Computed values

Formula  Space group  System  Theory  Result
InP  F-43m  N on P's site at the In core of the 90° Shockley partial, Burgers vector 1/6⟨112⟩, line along ⟨110⟩, glide plane (111), core structure: glide set, with the double-period reconstruction, one defect per 16.7 Å of line  r²SCAN  distance between nitrogen and its closest atom in the bulk, charge 0 2.25 angstrom; Löwdin atomic charge on N in the bulk (q = 0) -0.81 e; ΔV_rel (bulk, q = 0) -25.2 Å³
BAs (boron arsenide)  F-43m  N substituting for As at the As core of a 90° Shockley partial, Burgers vector 1/6⟨112⟩, line along ⟨110⟩, glide plane (111), core structure: glide set, with the double-period reconstruction, one defect per 13.5 Å of line  r²SCAN  nearest-neighbor distance of N at the dislocation core, charge state -2 1.44 angstrom; Löwdin charge on N at the dislocation core in charge state -2 -0.39 e; distance of the lowest-energy site from the dislocation core centre, charge state -2 1.0 angstrom; excess Voronoi volume of its most stable site in the clean dislocation core, for charge state -2 10.3 %
Ti  P63/mmc  interstitial N at the prismatic ⟨a⟩ edge dislocation, Burgers vector 1/3⟨11-20⟩, line along [0001], glide plane (1-100), one defect per 9.2 Å of line  GGA-PBEsol  distance between N and its closest neighboring atom in the bulk 2.04 angstrom; Löwdin charge of N in the bulk -0.76 e